Task: estimate the r2SCAN result for Ti2Ta6W [P-3m1].
Answer: ⟨V_Bader⟩(Ti) 11.7 Å3, ⟨V_Bader⟩(Ta) 19.0 Å3 and ⟨V_Bader⟩(W) 20.4 Å3

Q: What does r2SCAN give for LiRhAl2 [Fm-3m]?
A: The ⟨V_Bader⟩(Li) is 3.0 Å3, the ⟨V_Bader⟩(Rh) is 33.3 Å3 and the ⟨V_Bader⟩(Al) is 8.7 Å3.

Task: estimate the r2SCAN+rVV10 result for C3H9IN6O [P-1].
Answer: ⟨V_Bader⟩(C) 4.5 Å3, ⟨V_Bader⟩(H) 3.0 Å3, ⟨V_Bader⟩(O) 20.5 Å3, ⟨V_Bader⟩(N) 15.6 Å3 and ⟨V_Bader⟩(I) 53.6 Å3

Task: estimate the r2SCAN result for Mg3AgGa [C2/m].
Answer: ⟨V_Bader⟩(Mg) 7.6 Å3, ⟨V_Bader⟩(Ag) 36.7 Å3 and ⟨V_Bader⟩(Ga) 36.4 Å3

Task: estimate the r2SCAN+rVV10 result for BaAg2Te2 [I4/mmm].
Answer: ⟨V_Bader⟩(Ag) 21.2 Å3, ⟨V_Bader⟩(Ba) 28.6 Å3 and ⟨V_Bader⟩(Te) 36.5 Å3

Task: estimate the r2SCAN result for LaScPt2Zn2 [P-3m1].
Answer: ⟨V_Bader⟩(La) 22.3 Å3, ⟨V_Bader⟩(Sc) 10.7 Å3, ⟨V_Bader⟩(Pt) 27.2 Å3 and ⟨V_Bader⟩(Zn) 15.3 Å3

Task: estimate the r2SCAN result for SrPtP2 [Cmcm].
Answer: ⟨V_Bader⟩(Sr) 18.3 Å3, ⟨V_Bader⟩(Pt) 23.5 Å3 and ⟨V_Bader⟩(P) 20.7 Å3

Task: estimate the r2SCAN+U result for Sr10Fe10O27 [Pmm2].
Answer: ⟨V_Bader⟩(Sr) 15.6 Å3, ⟨V_Bader⟩(Fe) 8.3 Å3 and ⟨V_Bader⟩(O) 12.5 Å3

Q: What does r2SCAN give for Ta3NbZn8 [P3m1]?
A: The ⟨V_Bader⟩(Ta) is 17.2 Å3, the ⟨V_Bader⟩(Nb) is 16.3 Å3 and the ⟨V_Bader⟩(Zn) is 13.4 Å3.

Q: What does r2SCAN+U give for Ca2PuO4 [Pbam]?
A: The ⟨V_Bader⟩(Ca) is 12.1 Å3, the ⟨V_Bader⟩(Pu) is 16.0 Å3 and the ⟨V_Bader⟩(O) is 15.0 Å3.

Task: estimate the r2SCAN+rVV10 result for Rb2Li2PaS4 [C2/m].
Answer: ⟨V_Bader⟩(Rb) 28.0 Å3, ⟨V_Bader⟩(Li) 3.5 Å3, ⟨V_Bader⟩(Pa) 20.3 Å3 and ⟨V_Bader⟩(S) 34.6 Å3

Task: estimate the r2SCAN result for Li2CmMo4PoO16 [P-4].
Answer: ⟨V_Bader⟩(Li) 3.8 Å3, average QTAIM atomic volume of Cm 16.2 Å3, ⟨V_Bader⟩(Mo) 9.9 Å3, ⟨V_Bader⟩(Po) 14.5 Å3 and ⟨V_Bader⟩(O) 13.9 Å3

Q: What does r2SCAN+rVV10 give for C4H4CuO6 [P2_12_12]?
A: The ⟨V_Bader⟩(Cu) is 9.3 Å3, the ⟨V_Bader⟩(H) is 3.4 Å3, the ⟨V_Bader⟩(C) is 5.3 Å3 and the ⟨V_Bader⟩(O) is 14.1 Å3.

Task: estimate the r2SCAN+U result for CuMgPdF6 [P4_2nm].
Answer: ⟨V_Bader⟩(Cu) 8.9 Å3, ⟨V_Bader⟩(Mg) 4.6 Å3, ⟨V_Bader⟩(Pd) 14.6 Å3 and ⟨V_Bader⟩(F) 13.3 Å3

Q: What does r2SCAN+U give for cobalt titanate [R-3]?
A: The ⟨V_Bader⟩(Co) is 9.2 Å3, the ⟨V_Bader⟩(Ti) is 6.9 Å3 and the ⟨V_Bader⟩(O) is 11.9 Å3.

Task: estimate the r2SCAN result for Y3NiN [Cmcm].
Answer: ⟨V_Bader⟩(Y) 17.7 Å3, ⟨V_Bader⟩(Ni) 30.4 Å3 and ⟨V_Bader⟩(N) 16.5 Å3